Simulation summary

[r2SCAN ΔSCF on r2SCAN+rVV10 geometries] bare Mo(110) slab, C atom (bonded to 3 H and N; C-N 1.45 Å) of intact adsorbed Mo(NMe2)4, coverage 0.89 per nm² (remark: not checked against measurements; partly dissociated, with a bond stretched by over 18%): initial-state part of the C 1s shift (relative to C bonded to 3 H and N in gaseous Mo(NMe2)4, after adding the adsorbate-free surface's work function) = 2.38 eV
[r2SCAN ΔSCF on r2SCAN+rVV10 geometries] ruthenium (0001) bearing a complete H adlayer in the fcc positions, C atom (in a molecule with no bond to the surface; bonded to 2 C and S) of intact adsorbed PhSH, coverage 0.99 per nm² (remark: not checked against measurements): initial-state part of the C 1s shift (relative to C bonded to 2 C and S in gaseous PhSH, after adding the adsorbate-free surface's work function) = 0.64 eV